We ran r2SCAN shifted to the HSE06 gap on glaserite-type V₂TmK₃O₈ and found that its refractive index at 589 nm (across c) is 1.84 and its refractive index at 589 nm (along c) is 1.92. We ran r2SCAN on Sr3Pd3Si2 in Pnma and found that its nearest neighbours (Pd–Si) is 2.45 Å and its nearest neighbours (Sr–Pd) is 2.91 Å. When Al₄RhBa in No. 51 is calculated with r2SCAN, the nearest neighbours (Rh–Al) is 2.36 Å and the nearest neighbours (Ba–Rh) is 3.39 Å. We ran r2SCAN shifted to the HSE06 gap on WO₈P₂ in No. 62 and found that its refractive index at 589 nm (along a) is 1.82, its refractive index at 589 nm (along b) is 1.86 and its refractive index at 589 nm (along c) is 1.79.